Compound	Space group	Case	Method	Conduction band minimum below the vacuum level [eV]
LaLuO3 (lanthanum lutetium oxide)	P3m1, trigonal	(11-20) surface, 5.6 Å thick film	HSE06@PBE	1.28
CaSb2F12	-	two-dimensional structure	hybrid DFT (HSE06)	4.96
(110) La3AuS6 surface	P-1, triclinic	3.6 Å thick film	DFT (PBEsol)	4.25
(100) CdZn4S4Se surface	I-4m2, tetragonal	7.8 Å thick film	hybrid DFT (HSE06)	3.49